Calculated properties

Sc5NiIn4 (space group P4/mmm)
functional: r²SCAN
450 nm reflectance: 49 %
550 nm reflectance: 47 %
633 nm reflectance: 44 %
650 nm reflectance: 44 %

Y2Au5Al8Si2 (space group Cmmm)
functional: r²SCAN
G: 46.3 GPa
elastic modulus (E): 123 GPa
Poisson's ratio (μ): 0.32
mass per unit volume: 7.49 g/cm3
modulus of hydrostatic compression: 114 GPa
universal anisotropy factor AU: 0.29